Calculations on oxygen chemisorbed on a one-atom-thick rhodium overlayer on osmium on the (111) face of platinum at +2 percent strain with the mean of r2SCAN and BEEF-vdW yield a O adsorption energy at 1/4 ML of -1.95 eV, a O adsorption energy from 1/4 to 1/2 ML of -1.53 eV, a O adsorption energy from 1/2 to 1 ML of -0.87 eV, a change in work function at 1/4 ML of 0.71 eV, a upright O vibration at 1/4 ML of 419 cm⁻¹ and an energy of swapping the top two layers under oxygen of -0.091 eV/atom.
With r2SCAN (VASP, free layers: 2, k points: 12, layers: 6), we obtain for atomic oxygen on the Re monolayer supported on Pt(111) at a strain of -3% a O adsorption energy at 1/4 ML of -3.35 eV, a O adsorption energy from 1/4 to 1/2 ML of -3.29 eV and a O adsorption energy from 1/2 to 1 ML of -2.96 eV.
Calculations on a -3.5%-strained cobalt (0001) surface with adsorbed O atoms with HSE06 (our DFT code, free layers: 2, k points: 12, layers: 4) yield a O adsorption energy at 1/4 ML of -2.32 eV and a change in work function at 1/4 ML of 0.75 eV.
Calculations on oxygen on a monolayer of Rh on Ru on Ag(111) at +1.6% strain with r2SCAN (VASP) yield a O adsorption energy at 1/4 ML of -3.74 eV, a O adsorption energy from 1/4 to 1/2 ML of -3.81 eV and a O adsorption energy from 1/2 to 1 ML of -1.64 eV.
Calculations on a -3%-strained palladium (111) surface with adsorbed O atoms with the mean of r2SCAN and BEEF-vdW yield a O adsorption energy at 1/4 ML of -1.18 eV, a O adsorption energy from 1/4 to 1/2 ML of -0.33 eV, a O adsorption energy from 1/2 to 1 ML of 1.09 eV, a change in work function at 1/4 ML of 0.55 eV, a upright O vibration at 1/4 ML of 479 cm⁻¹ and an energy of swapping the top two layers under oxygen of 0.00 eV/atom.
With the mean of r2SCAN and BEEF-vdW, we obtain for atomic oxygen on the Tc monolayer supported on Au(111) at a strain of -0.5% a O adsorption energy at 1/4 ML of -4.17 eV, a O adsorption energy from 1/4 to 1/2 ML of -4.20 eV, a O adsorption energy from 1/2 to 1 ML of -3.22 eV, a change in work function at 1/4 ML of -0.28 eV, a upright O vibration at 1/4 ML of 392 cm⁻¹ and an energy of swapping the top two layers under oxygen of 1.3 eV/atom.
With r2SCAN (VASP, cutoff ev: 650, free layers: 2, k points: 12, layers: 4, spin orbit: False), we obtain for oxygen adsorbed on a single atomic layer of technetium on osmium (0001) a O adsorption energy at 1/4 ML of -3.90 eV and a upright O vibration at 1/4 ML of 525 cm⁻¹.
With BEEF-vdW (VASP, free layers: 3, k points: 12, layers: 7), we obtain for an O-covered Pd monolayer on Pd/Pt(111) under a strain of +2.2% a O adsorption energy at 1/4 ML of -1.19 eV, a O adsorption energy from 1/4 to 1/2 ML of -0.65 eV and a O adsorption energy from 1/2 to 1 ML of 0.42 eV.
With the mean of r2SCAN and BEEF-vdW, we obtain for an O adlayer on a monolayer Tc film atop Rh on the Re(0001) substrate a O adsorption energy at 1/4 ML of -3.90 eV, a O adsorption energy from 1/4 to 1/2 ML of -3.43 eV, a O adsorption energy from 1/2 to 1 ML of -3.09 eV, a change in work function at 1/4 ML of 0.00 eV, a upright O vibration at 1/4 ML of 485 cm⁻¹ and an energy of swapping the top two layers under oxygen of 0.45 eV/atom.
With the mean of r2SCAN and BEEF-vdW, we obtain for O on Ag–Au–Ag(111) under -4% strain a O adsorption energy at 1/4 ML of -0.29 eV, a change in work function at 1/4 ML of 1.57 eV and an energy of swapping the top two layers under oxygen of 0.15 eV/atom.
With r2SCAN (VASP, four layers), we obtain for a +1%-strained rhodium (111) surface with adsorbed O atoms a O adsorption energy at 1/4 ML of -2.13 eV and a O adsorption energy from 1/4 to 1/2 ML of -1.76 eV.
With BEEF-vdW (Quantum ESPRESSO, free layers: 2, k points: 12, layers: 4), we obtain for oxygen on a monolayer of Ni on Cu(111) at -1% strain a O adsorption energy at 1/4 ML of -2.33 eV.